Computed values

Ag2CuPS4 (I-42m) by MACE-MPA-0 (machine-learned potential) → average volume per atom 20.5 A^3/atom
ZrTiPd2Si2 (R3m) by LAK → average volume per atom 18.3 A^3/atom